short-circuited Mo(110)/Hf0.5Zr0.5O2(001)/Mo(110) capacitor with a polar Pca2_1 film, t = 8 cation planes, ordered alloy, bcc Mo lattice-matched to the film by strain, abrupt single-domain model, P counted from cubic fluorite and pointing bottom to top, interstitial O between planes 4 and 5 (cation planes, from the bottom), one per 79 Å² of interface, uncharged cell; PBEsol with a finer k-mesh on r2SCAN+rVV10 geometries (remark: not checked against measurements); E_f of the added O vs. O2 at 0 K (uncorrected) 1.27 eV